r2SCAN on r2SCAN+rVV10 geometries run on clean RuAl(110) surface, C atom (in C4H9S; bonded to 2 H, C and S) of reacted BuSH (split into C4H9S (on Ru) and H (on Ru)), surface concentration Γ = 1.00 nm⁻² (remark: other products may be lower) finished: ground-state QTAIM charge of C = -0.09 e, Bader charge of C with the core hole (hole charge included) = -1.07 e, screening electrons gained by the adsorbate with the core hole (Bader count, which overstates charge transfer) = 0.65